Calculated properties

| crystal | space group | case | functional | calculated E_g [eV] |
|---|---|---|---|---|
| tetragonal TaTi2O6 | P42/mnm, tetragonal | (001)-oriented surface, d_slab = 4.5 Å | HSEsol | 2.04 |
| Sr2CaZn9 | C2/m | (100) surface, 13.5 Å film | DFT-HSE06 | 0.00 |
| orthorhombic Ga4AlP3As2 | F222, orthorhombic | - | DFT-HSE06 | 2.17 |
| rhombohedral ordered CdS0.75Te0.25 | R3m, rhombohedral | (11-20)-oriented surface, d_slab = 4.2 Å | DFT-HSE06 | 2.98 |
| tetragonal Ga6Sn | P4/nbm, tetragonal | (101)-oriented surface, d_slab = 4.7 Å | DFT-PBEsol | 0.00 |
| Pd5Al6 | C2/m | (010) surface, 12.6 Å film | DFT-r2SCAN | 0.00 |
| rhombohedral MgSc2Hf | R-3m, rhombohedral | (10-10)-oriented surface, d_slab = 3.7 Å | HSE12 | 0.00 |
| cubic Ba2CaFeO6 | Fm-3m, cubic | - | DFT-HSE06 | 0.00 |
| VRh4Pt4 | I4/mmm | (110) surface, 5.8 Å film | DFT-HSE06 | 0.00 |
| orthorhombic Rb2MgClBr3 | Immm, orthorhombic | - | evGW0@r2SCAN | 6.81 |
| tetragonal TaNb2W3 | P4/mmm, tetragonal | - | DFT-PBEsol | 0.00 |
| tetragonal LiTiPtGa | P4/nmm, tetragonal | - | DFT-PBEsol | 0.00 |